When the reaction [C2H5O]* + Hf(OtBu)4 → OtBu* + [C2H5O]Hf(OtBu)3 (Hf(OtBu)4 = tetrakis(tert-butoxo)hafnium) at a full inhibitor layer of ethanol (bound by EtOH → C2H5O* + ½ H2; 5.7 per nm²), less one molecule per cell, on clean (0001) surface of ruthenium (simulation cell cross-section 1.57 nm²) is calculated with rev-vdW-DF2//r²SCAN+rVV10 (remark: not checked against measurements; the separated products may be too high), the overall energy change of reaction from isolated reactants to isolated products is 0.61 eV.